Computed values

Crystal, Symmetry, Functional, Shear elastic modulus [GPa], Young's modulus of elasticity [GPa], Negative ratio of transverse to axial strain, ρ_calc [g/cm³], B [GPa], Universal anisotropy index (5G_V/GR + KV/KR − 6), experiment
antimony sulfide bromide, Pnma, r2SCAN+rVV10, 13.2, 33.4, 0.27, 4.83, 22.7, 0.86, "density = 4.94 g/cm³ (298 K, X-ray)"